DFT results

compound & symmetry & method & result \\
\hline
GaHf2Sb3 & No. 115 & a learned potential, quasi-harmonic to first order, on a structure that the potential relaxed and DFT didn't & mean linear thermal expansion at 300 K by a learned potential 10.9 10⁻⁶/K; mean linear thermal expansion from 300 to 1000 K by a learned potential 11.2 10⁻⁶/K; mean Grüneisen parameter at 300 K by a learned potential 1.83; thermal pressure coefficient at 300 K by a learned potential 3.35 MPa/K; thermal expansion along a at 300 K by a learned potential 12.7 10⁻⁶/K; thermal expansion along b at 300 K by a learned potential 12.7 10⁻⁶/K \\
W3Al2N6 & No. 8 & a learned potential, quasi-harmonic to first order, on a structure that the potential relaxed and DFT didn't & mean linear thermal expansion at 300 K by a learned potential 4.5 10⁻⁶/K; mean linear thermal expansion from 300 to 1000 K by a learned potential 5.9 10⁻⁶/K; mean Grüneisen parameter at 300 K by a learned potential 1.43; thermal pressure coefficient at 300 K by a learned potential 4.01 MPa/K \\
CoNi3O4 & No. 139 & a learned potential, quasi-harmonic to first order, on a structure that the potential relaxed and DFT didn't & mean linear thermal expansion at 300 K by a learned potential 9.7 10⁻⁶/K; mean linear thermal expansion from 300 to 1000 K by a learned potential 11.3 10⁻⁶/K; mean Grüneisen parameter at 300 K by a learned potential 1.62; thermal pressure coefficient at 300 K by a learned potential 5.97 MPa/K; thermal expansion along a at 300 K by a learned potential 9.8 10⁻⁶/K; thermal expansion along b at 300 K by a learned potential 9.8 10⁻⁶/K \\
OsTc5Re3Ge & No. 6 & a learned potential, quasi-harmonic to first order, on a structure that the potential relaxed and DFT didn't & mean linear thermal expansion at 300 K by a learned potential 5.9 10⁻⁶/K; mean linear thermal expansion from 300 to 1000 K by a learned potential 6.2 10⁻⁶/K; mean Grüneisen parameter at 300 K by a learned potential 2.11; thermal pressure coefficient at 300 K by a learned potential 5.76 MPa/K \\
In2Tl4Se5 & No. 14 & a learned potential, quasi-harmonic to first order, on a structure that the potential relaxed and DFT didn't & mean linear thermal expansion at 300 K by a learned potential 25.8 10⁻⁶/K; mean Grüneisen parameter at 300 K by a learned potential 1.52; thermal pressure coefficient at 300 K by a learned potential 2.19 MPa/K \\
IrRh4Zr & No. 123 & a learned potential, quasi-harmonic to first order, on a structure that the potential relaxed and DFT didn't & mean linear thermal expansion at 300 K by a learned potential 7.5 10⁻⁶/K; mean linear thermal expansion from 300 to 1000 K by a learned potential 7.8 10⁻⁶/K; mean Grüneisen parameter at 300 K by a learned potential 2.13; thermal pressure coefficient at 300 K by a learned potential 5.70 MPa/K; thermal expansion along a at 300 K by a learned potential 7.9 10⁻⁶/K; thermal expansion along b at 300 K by a learned potential 7.9 10⁻⁶/K \\
Mg3VO4 & Pm-3m & a learned potential, quasi-harmonic to first order, on a structure that the potential relaxed and DFT didn't & mean linear thermal expansion at 300 K by a learned potential 9.6 10⁻⁶/K; mean linear thermal expansion from 300 to 1000 K by a learned potential 11.8 10⁻⁶/K; mean Grüneisen parameter at 300 K by a learned potential 1.51; thermal pressure coefficient at 300 K by a learned potential 4.91 MPa/K; thermal expansion along a at 300 K by a learned potential 9.6 10⁻⁶/K; thermal expansion along b at 300 K by a learned potential 9.6 10⁻⁶/K \\
Hf2Si & No. 140 & a learned potential, quasi-harmonic to first order, on a structure that the potential relaxed and DFT didn't & mean linear thermal expansion at 300 K by a learned potential 7.1 10⁻⁶/K; mean linear thermal expansion from 300 to 1000 K by a learned potential 7.5 10⁻⁶/K; mean Grüneisen parameter at 300 K by a learned potential 1.50; thermal pressure coefficient at 300 K by a learned potential 3.08 MPa/K; thermal expansion along a at 300 K by a learned potential 5.5 10⁻⁶/K; thermal expansion along b at 300 K by a learned potential 5.5 10⁻⁶/K \\
ZrNbO3N & P21 & a learned potential, quasi-harmonic to first order, on a structure that the potential relaxed and DFT didn't & mean linear thermal expansion at 300 K by a learned potential 6.1 10⁻⁶/K; mean linear thermal expansion from 300 to 1000 K by a learned potential 7.5 10⁻⁶/K; mean Grüneisen parameter at 300 K by a learned potential 1.46; thermal pressure coefficient at 300 K by a learned potential 4.04 MPa/K \\
Ti2Co2H & Cmce & a learned potential, quasi-harmonic to first order, on a structure that the potential relaxed and DFT didn't & mean linear thermal expansion at 300 K by a learned potential 10.2 10⁻⁶/K; mean Grüneisen parameter at 300 K by a learned potential 1.64; thermal pressure coefficient at 300 K by a learned potential 4.81 MPa/K; thermal expansion along a at 300 K by a learned potential 31.3 10⁻⁶/K; thermal expansion along b at 300 K by a learned potential -23.3 10⁻⁶/K; thermal expansion along c at 300 K by a learned potential 22.7 10⁻⁶/K \\